| Crystal | Symmetry | Case | Theory | Distance from the Fe atom to its nearest neighbour, Mo (charge +1) [Å] | Distance from the Fe atom to its nearest neighbour, Mo (charge 0) [Å] | Distance from the Fe atom to its nearest neighbour, Mo (charge -1) [Å] |
|---|---|---|---|---|---|---|
| 2H-molybdenum(IV) telluride | P6₃/mmc | Fe at an interstitial site (Feᵢ) | r2SCAN+rVV10 | 2.37 | 2.36 | 2.39 |